crystal, symmetry, system, method, remark, result
gas-phase ion-pair formation e⁻ + ZnMePh → ZnPh⁺ + CH3⁻ + e⁻, -, -, CCSD(T)//ωB97X-D3(BJ), not checked against measurements, thermochemical threshold energy at 0 K 10.28 eV
beta-Ga2O3, No. 12, "titanium–lithium complex (Ti(Ga)–Li(Ga)), charge +2, spin 3/2, on the Ga site with 4 O at a mean 1.84 Å and the Ga site with 6 O at a mean 2.00 Å, about Cs symmetry, nucleus: O with 1 Li at 1.89 Å and 2 Ga at 1.89 to 2.01 Å, 2.99 Å from the atom with the most spin, mean of 2 alike", r²SCAN on HSE06 geometries, the ground state is unsure, quadrupole coupling eQVzz/h of ¹⁷O -10.6 MHz; net spin on the atom (in its Voronoi cell) 0.744 electrons